DFT results

| compound | symmetry | case | functional | remark | result | lab value |
|---|---|---|---|---|---|---|
| WTe2 (tungsten ditelluride) | - | two-dimensional (2D) nanosheet | GGA-PBEsol | - | hole effective mass (harmonic mean over directions) 0.418 m_0; in-plane ⟨Y_2D⟩ 94.12 N/m | - |
| 8H-zinc sulfide | - | - | WC | - | hole effective mass (harmonic mean over directions) 0.385 m_0 | ZnS (phase not stated): hole mass 0.58 m_e (300 K, zincblende and wurtzite not distinguished) |
| GeF4 (germanium tetrafluoride) | I4/mmm, #139 | pressurized to 2 GPa | PBE+D3(BJ) | - | hole effective mass (harmonic mean over directions) 2.628 m_0 | - |
| TiO2 | P3121 | - | r²SCAN | doubtful | hole effective mass (harmonic mean over directions) 1.709 m_0 | TiO2 (anatase, I41/amd): hole mass 0.8 m_e (298 K) |